Computed values

[rev-vdW-DF2//r2SCAN+rVV10] amorphous HfO2 surface bearing 6.7 OH groups per nm², reaction [C4H10O3P]H* + Hf(NMe2)4 → [C4H10O3P]Hf(NMe2)3* + HNMe2 (Hf(NMe2)4 = tetrakis(dimethylamido)hafnium) at a full inhibitor layer of butylphosphonic acid (bound by BuPO3H2 + OH* → PC4H10O3* + H2O; 3.3 per nm²), simulation cell cross-section 1.19 nm² (remark: not checked against measurements; one patch of a glass that a learned potential made): reaction energy (from the separated reactants to the adsorbed products) = -0.96 eV
[rev-vdW-DF2//r2SCAN+rVV10] bare Pt(111) surface, reaction Hf(MeCp)2Me2 → Hf(MeCp)2Me* + Me* (Hf(MeCp)2Me2 = dimethylbis(methylcyclopentadienyl)hafnium), simulation cell cross-section 1.07 nm² (remark: not checked against measurements; its electronic state is in doubt): reaction energy (from the separated reactants to the adsorbed products) = -2.68 eV
[ωB97M-V//r2SCAN+rVV10] amorphous Ta2O5 surface bearing 4.7 OH groups per nm², reaction BuPO3H2 → O2P(OH)Bu* + H* (by O-H scission; BuPO3H2 = butylphosphonic acid), simulation cell cross-section 1.27 nm² (remark: not checked against measurements; one patch of a glass that a learned potential made; the slab has a lower form): reaction energy (from the separated reactants to the adsorbed products) = -1.91 eV
[r2SCAN+rVV10] bare Mo(110), reaction [C6H17N2Si]* + HfCl4 → Cl* + [C6H17N2Si]HfCl3* at a full inhibitor layer of bis(dimethylamino)dimethylsilane (bound by SiMe2(NMe2)2 → SiC6H17N2* + ½ H2; 2.0 per nm²), 1.54 nm² cell (remark: not checked against measurements): reaction energy (from the separated reactants to the adsorbed products) = -0.96 eV
[optB88-vdW//rev-vdW-DF2] reaction Al(CH3)2* + TiBr4* → Al(CH3)2Br* + TiBr3* on the Al-terminated Al3Ti(110) surface (remark: this method puts whole depositions too far uphill; the program warned about an electronic state; an adsorbate has partly split): reaction energy (each species adsorbed separately) = 0.23 eV
[rev-vdW-DF2//r2SCAN+rVV10] amorphous SiO2 surface with 1.4 free OH/nm², etch step (*O)3SiF + HF(g) + H2O(g) → (*O)2SiF2 + *OH + H2O(g) (HF breaking the Si-O back bond, with H2O as the proton's relay), Si center, neighbors before reaction F (1.58 Å), O (1.62 Å), O (1.64 Å) and O (1.66 Å), scission of the 1.66 Å bond, 1.45 nm² cell (remark: not checked against measurements; one patch of a glass that a learned potential made; one site of one small amorphous model; the surface is metastable, as it has a lower form): reaction energy (from the separated reactants to the separated products, at the best site found) = -1.69 eV, reaction energy (from the separated reactants to the adsorbed products, before desorption) = -2.12 eV
[r2SCAN+rVV10//rev-vdW-DF2] the reaction SiClF2* → SiF2* + Cl* on Si-terminated PtSi(011) (axes b < a < c) (remark: not checked against measurements): reaction energy (each species adsorbed separately) = -0.27 eV
[RPBE//r2SCAN+rVV10] bare TiO2-terminated tetragonal SrTiO3(001), etch step *TiF + HF(g) → *TiF-F + H (on 1 O) (HF splitting its H-F bond; once the site has reacted with 1 HF), 1.21 nm^2 surface supercell (remark: not checked against measurements; a surface atom is also pulled from its site): reaction energy (from the separated reactants to the product) = -0.87 eV
[optB88-vdW//r2SCAN+rVV10] bare Ru(0001), reaction RuO4 → RuO3* + O* at a full inhibitor layer of iodoethane (bound by EtI → C2H4* + I* + ½ H2; 2.5 per nm²), 1.57 nm² cell (remark: not checked against measurements; the inhibitors move aside, over an unknown barrier): reaction energy (from the separated reactants to the adsorbed products) = -3.85 eV
[r2SCAN+rVV10//rev-vdW-DF2] PH2(ads) → PH(ads) + H(ads) on IrAl(110) with mixed Al/Ir termination (remark: not checked against measurements): reaction energy (each species adsorbed separately) = -0.05 eV
[RPBE//rev-vdW-DF2] the reaction CH3CH* → CH3* + CH* on Al-terminated γ-TiAl(110) (remark: not checked against measurements): reaction energy (each species adsorbed separately) = -0.16 eV
[r2SCAN+rVV10//rev-vdW-DF2] CH(a) → C(a) + H(a) step on an Al3Ta(110) slab with Al termination (remark: not checked against measurements): reaction energy (each species adsorbed separately) = 1.28 eV
[ωB97M-V//r2SCAN+rVV10] otherwise H-covered (11-20) surface of 4H-SiC, reaction NH2* → NH* + H* (decomposition of an adsorbed fragment; the group's H moves to a surface C atom that is bonded to its site) at two bonded surface atoms (Si-NH2 and bare C), periodic surface cell, 1.07 nm² (remark: not checked against measurements): reaction energy = 0.37 eV
[RPBE//rev-vdW-DF2] reaction Ta(CH3NCH2)(N(CH3)2)4* → Ta(N(CH3)2)4* + CH3NCH2* on Si-terminated TaSi2(10-12) (remark: this method puts whole depositions too far uphill): reaction energy (each species adsorbed separately) = -1.25 eV
[optB88-vdW//rev-vdW-DF2] the reaction CH3CHCH2* → CH2CHCH2* + H* on Co(0001) (remark: not checked against measurements): reaction energy (each species adsorbed separately) = -0.21 eV
[r2SCAN+rVV10//rev-vdW-DF2] bond scission of adsorbed CCHCH(O)CH2CC that gives CCCH2CH(O)CC* and H* on tungsten (110) (remark: not checked against measurements): reaction energy (each species adsorbed separately) = -0.37 eV
[rev-vdW-DF2 on r2SCAN+rVV10 geometries] P-doped amorphous SiO2 (PSG) with eight Si atoms for every P atom (simulation cell Si32P4O74), reaction P-O + H2O → P-OH + H-O of one molecule with one P-O bond, at one 1.56 Å bond between the attacked P (bonded to 4 O) and the leaving O (bonded to 1 P and 1 Si, bond angle 153°), selected for its low transition state (remark: the same calculation in r2SCAN+rVV10 missed its lab check on reaction energies; the glass is a bond-switching model): reaction energy (from the free gas and the empty glass, negative if favourable) = -0.04 eV
[rev-vdW-DF2] the reaction CH3NC(CH3)(O)NCH3* → CH3NC(CH3)O* + CH3N* on Rh(111) (remark: not checked against measurements): reaction energy (each species adsorbed separately) = -1.69 eV
[optB88-vdW//rev-vdW-DF2] CHNH2(a) → NH2(a) + CH(a), CoSi2(110), Co/Si termination (remark: not checked against measurements): reaction energy (each species adsorbed separately) = -0.77 eV
[r2SCAN+rVV10] organosilicate glass (SiCOH) with 25% of its bridges as Si-CH2-Si (Si32C16O48H32 model), reaction Si-O + HCl → Si-Cl + H-O of one molecule with one Si-O bond, attack on Si bonded to 3 O and 1 C, cleaving one typical 1.63 Å bond to O that bridges 2 Si at 140° (remark: this method missed its lab check on reaction energies; the glass is a bond-switching model; the attacked bond doesn't fully break): reaction energy (from the free gas and the empty glass, negative if favourable) = 1.02 eV
[optB88-vdW//rev-vdW-DF2] dissociation of adsorbed HCN into adsorbed CN and H on Mo/N-terminated β-Mo2N(001) (remark: not checked against measurements): reaction energy (each species adsorbed separately) = -0.14 eV
[r2SCAN on r2SCAN+rVV10 geometries] Si4O5N2 glass, reaction Si-O + NH3 → Si-NH2 + H-O of one molecule with one Si-O bond, attack on Si bonded to 3 O and 1 N, cleaving one typical 1.61 Å bond to O that bridges 2 Si at 149° (remark: the same calculation in r2SCAN+rVV10 missed its lab check on reaction energies; a learned potential made the glass; other bonds change too): reaction energy (from the free gas and the empty glass, negative if favourable) = 1.89 eV
[RPBE//rev-vdW-DF2] dissociation of adsorbed Ni(cyclo[C(CHCH3)CHCHCHCH]) into Ni* and cyclo[C(CHCH3)CHCHCHCH]* on Ni(111) (remark: this method puts whole depositions too far uphill): reaction energy (each species adsorbed separately) = -0.04 eV
[r2SCAN+rVV10] Au(111) with 3.4 Br/nm² on the terrace, etch step *AuBr + *Br → AuBr2(g) (the Au is an adatom, and takes Br from the terrace), 1.16 nm^2 surface supercell (remark: not checked against measurements; the open-shell product is less sure): reaction energy (to the separated products) = 2.53 eV, desorption energy of the gaseous product = 3.03 eV